Computed values

Q: What does hybrid DFT (HSE06) give for S on O's site next to S on O's site in monoclinic HfO2 in P21/c (charge +1, spin 1/2, on the O site with 3 Hf at a mean 2.08 Å and the O site with 3 Hf at a mean 2.08 Å, about C1 symmetry, nucleus: O with 4 Hf at 2.17 to 2.24 Å, 2.78 Å from the atom with the most spin) (remark: this charge is never the stable one; the sign means little, as η is near 1)?
A: The ¹⁷O nuclear quadrupole coupling e²Qq/h is -0.77 MHz and the EFG asymmetry parameter η is 0.94.